ZnGa (Cmcm, orthorhombic), Ar interstitial by r2SCAN => effective volume of one added argon atom 109.3 Å3, change in total magnetization of the cell upon insertion of one Ar atom 0.00 μ_B
Cu3AsTe4 (I-42m), interstitial Ar by r²SCAN+rVV10 => effective volume of one added argon atom 23.1 Å3, change in total magnetization of the cell upon insertion of one Ar atom 0.00 μ_B